{"compound": "ordered Rb₀.₅K₀.₅Cl", "space_group": "Fm-3m, no. 225", "method": "PET-OMAD-S+D3(BJ) (machine-learned potential)", "remark": "without LO-TO splitting", "highest phonon wavenumber at q = 0 (without LO–TO splitting) [cm^-1]": 147}
{"compound": "Fe₅Pt₃Pd₂", "space_group": "P4/mmm, no. 123", "method": "r2SCAN", "remark": "without LO-TO splitting", "highest phonon wavenumber at q = 0 (without LO–TO splitting) [cm^-1]": 257}
{"compound": "LaIn₆", "space_group": "P4/nbm, no. 125", "method": "PBEsol", "remark": "without LO-TO splitting", "highest phonon wavenumber at q = 0 (without LO–TO splitting) [cm^-1]": 190}
{"compound": "Ta₅Mn₄Fe", "space_group": "P4/mmm, no. 123", "method": "r2SCAN", "remark": "without LO-TO splitting", "highest phonon wavenumber at q = 0 (without LO–TO splitting) [cm^-1]": 307}